Within RPBE ΔSCF on r2SCAN+rVV10 geometries, a surface Ti atom (bonded to 6 N; 3.6 Å below the surface's top heavy atom; one of 12 alike) of TiN(111), with a full layer of O in the places of the next N, and H on one O in three (remark: its lab check passed, but had no case like this; an idealized termination) is found to have a ΔBE(Ti 2p3/2) vs. the substrate peak of -0.11 eV.